Computed values

A Ga atom (bonded to 5 O; to 4 O without the defect; 2.53 Å from the defect) at interstitial H (charge -1; as a hydroxyl; nearest metals Ga at 2.5 Å, Zn at 2.6 Å, Ga at 2.7 Å, Zn at 2.8 Å and Ga at 3.0 Å) in a-GaZnO (Ga:Zn = 5:1) was studied in r2SCAN (remark: such values missed their lab check; a learned potential made the glass; metals trap two of the electrons), where its quadrupole interaction constant C_Q of the ⁷¹Ga nucleus equals 11.7 MHz and its asymmetry η_Q of the quadrupole coupling tensor equals 0.51.

Within r2SCAN+rVV10, Hf0.5Zr0.5O2, tetragonal, S.G. P42/nmc, cation sites 3.12% Ge and 3.12% Ce (fully relaxed, single Hf15Zr15GeCeO64 SQS) is found to have a mean BEC of Ge of 3.84 e, a mean BEC of Hf of 5.32 e, a mean BEC of Zr of 5.41 e, a mean BEC of Ce of 5.34 e and a mean BEC of O of -2.66 e.

Interstitial argon diffusion in nickel silicide (Ni2Si) [Pnma] (at the rate-limiting saddle point for three-dimensional migration, Ar adjacent to 4 Ni and 2 Si, host Si shifted off the lattice sites, while at equilibrium Ar replaces one Si and pushes it out) was studied in r2SCAN, where its shortest Ar-Ni interatomic distance equals 2.19 Å, its shortest Ar-Si interatomic distance equals 2.43 Å and its off-center displacement of Ar from the vacancy at the nearest ideal Si site equals 1.50 Å.

An O atom (neighbours Zn at 1.96 Å (which has 4 O), Zn at 1.99 Å (4 O), Zn at 2.00 Å (4 O), In at 2.12 Å (5 O)) in a-InZnO (In:Zn = 1:5) (melt-quench model no. 5, without defects, 1 eV smearing, energy calibration from the experimental ZnO peak position) was studied in LAK with a full core hole on r2SCAN geometries (remark: such values missed their lab check; a learned potential made the glass), where its O K-edge onset energy (σ = 0.25 Mb) equals 531.70 eV, its center of mass of the O K-edge XAS spectrum between 528 and 548 eV equals 538.69 eV, its E_peak (O K-edge XAS, peak 1 of 2) equals 534.5 eV and its O K-edge XAS peak position (peak 2 of 2) equals 539.3 eV.

The band of the bend of CH bonded to two C and Ru (the 5th highest in wavenumber of 6 such; 2 modes per cell) at the reacting site after the step RuCp2 → Ru(C5H5)* + C5H5* on clean (110) surface of tantalum (slab model with a cell area of 1.2 nm²) was studied in r2SCAN+rVV10 (remark: the product may have lower forms), where its contribution of the assigned motion to the band equals 75 %.

Within r2SCAN, interstitial H near the interface of nitrided SiO2 on Si(110) (within amorphous SiO2, 0.5 Å off interface 1, attached to 1 N in charge state q = +1, to 1 Si in charge state q = -1) (remark: one site in one model; one charge is only metastable; the H stays a proton, with its electrons on the stack's own atoms; the same calculation in HSE06 missed its lab check) is found to have a thermodynamic charge-state transition energy (+1/0) from the top of the silicon valence band of 1.26 eV.

Within HSE06 ΔSCF on r2SCAN+rVV10 geometries, a C atom (bonded to 3 H and O) of intact adsorbed MeOH on amorphous Ta2O5 with 4.7 OH per nm² (coverage 0.79 per nm²) (remark: not checked against measurements; one small patch, and a learned potential made the glass; the surface is metastable, as it has a lower form) is found to have a C 1s core-level shift (CLS) with respect to carbon bonded to 3 H and one O in the free methanol molecule of -0.84 eV.

Within r2SCAN, an In atom (bonded to 6 O; 3.90 Å from the defect) at an O vacancy with one H 2.4 Å away (charge -1; as H on metal; the missing O was bonded to 1 In and 2 Ga; the metals nearest to the vacant site are Ga at 1.3 Å, In at 1.9 Å, Ga at 2.2 Å, Ga at 3.6 Å and In at 3.6 Å) in a-InGaO (In:Ga = 1:1) (remark: such values missed their lab check, which had only other elements; a learned potential made the glass; metals trap two of the electrons, and in HSE06 such forms are almost never as stable as charge +1; the sign means little, as η is near 1) is found to have a C_Q (e²qQ/h) of ¹¹⁵In of 171 MHz and an asymmetry η_Q of the quadrupole coupling tensor of 0.92.

Within r2SCAN+rVV10, a Mo atom (in ClMoO2; bonded to 2 O and Cl, and to O and Mo of the surface) of the adsorbed product of the step MoO2Cl2 → MoO2Cl* + Cl* on Mo(110)-(2×1) with 0.5 ML of O in threefold hollow sites (surface coverage 0.89 nm⁻²) (remark: the product may have lower forms) is found to have a smallest bonded Mo–O distance of 1.75 Å, a d_max(Mo–O) of 1.87 Å, a Mo-Cl bond distance of 2.28 Å, a r(Mo_ads–O_surf) of 2.05 Å, a bond length from adsorbate Mo to surface Mo of 2.57 Å and a z coordinate relative to the highest non-hydrogen atom of the slab without adsorbate of 1.1 Å.

Within r2SCAN, interstitial carbon diffusion in cubic Sc2O3 (path: the lowest for long-range travel, charge -2) (remark: a rival form or path lies close; not checked against measurements) is found to have an activation energy for migration under hydrostatic strain, volume change -1.5% of 1.917 eV, an activation energy for migration under hydrostatic strain, volume change +1.5% of 1.979 eV, an E_m under [110] uniaxial stress at -1% strain (most favourable orientation) of 1.859 eV and an E_m under [110] uniaxial stress at +1% strain (most favourable orientation) of 1.926 eV.

Within r2SCAN, a pair made of substitutional hafnium on the indium site and the gallium vacancy (Hf_In–V_Ga) in indium gallium zinc oxide (InGaZnO4) [P2/m] (with an ordered cation distribution, In sublattice site surrounded by 6 O at 2.19 Å on average, net spin moment 3 μB when the charge is +3 and 2 μB when it is +2) (remark: the same atoms are lower as another defect; the spin is unsure; one charge would lose its carrier to a band; from an extrapolated curve; such values missed their lab check) is found to have an energy released on relaxing charge state +2 from the equilibrium geometry of charge state +3 to its own of 0.53 eV.

Within r2SCAN+rVV10, ZrCp(NMe2)3 adsorbed on bare θ-TaN(0001), ending in Ta (non-dissociative adsorption, θ = 1.12 nm⁻²) (remark: partly dissociated, with a bond stretched by over 18%; the surface is metastable, as it has a lower form; at best metastable, as a reacted form is lower in r2SCAN+rVV10) is found to have a surface distortion energy of 0.45 eV, a molecular deformation energy on adsorption of 7.71 eV, an interaction energy between the deformed adsorbate and the deformed surface of -13.54 eV and a dispersion component of the adsorption energy from the nonlocal correlation functional of -1.57 eV.